We ran B3LYP on orthorhombic Ag2Nb(S2)(P2S6) (#62) and found that its calculated smallest valence-to-conduction band separation at the same k-point is 3.15 eV.